DFT results

ScAl(BO3)2 (space group R-3) | r²SCAN shifted to the HSE06 gap | long-wavelength index of refraction 1.77 | high-frequency dielectric constant 3.13 | real part of the complex refractive index at 589 nm 1.79 | long-wavelength birefringence 0.054 | birefringence at 589 nm 0.055 | constringence 63
SrCaTe4 (space group P4/nbm) | r²SCAN+rVV10 | elastic stiffness C11 67.5 GPa | elastic stiffness C12 45.1 GPa | elastic stiffness C13 18.2 GPa | elastic stiffness C33 61.0 GPa | elastic stiffness C44 22.8 GPa | elastic stiffness C66 49.0 GPa
La2PdPt3In2 (space group P3m1) | r²SCAN | electronic density of states at the Fermi level N(E_F) 0.47 per eV per atom
U2Ni3PtSi4 (space group P-4m2) | r²SCAN | Pt 5d orbital occupancy per atom 8.8 | occupied Pt 5d band centre relative to E_F -4.63 eV | Si 3p orbital occupancy per atom 2.8 | occupied Si 3p band centre relative to E_F -3.77 eV
(NH4)2SrFe(CN)6 (space group P2_1/c) | r²SCAN+rVV10 | formation energy per atom -0.25 eV per atom
CsAcSnS3 (space group P21/m) | r²SCAN+rVV10 | computed E_gap 1.34 eV
Co2NiPt3 (space group Cmmm) | r²SCAN (remark: metallic, and in good metals electrons carry most of the heat) | ratio of bulk to shear moduli (K/G) 2.18 | speed of longitudinal sound waves 4.81 km/s | transverse elastic wave velocity v_t 2.56 km/s | mean sound velocity v_m 2.87 km/s | θ_D 360 K | κ_min 0.99 W/mK
RhPt2Ge4 (space group R-3m) | r²SCAN | D(E_F) with spin-orbit interaction 0.34 per eV per atom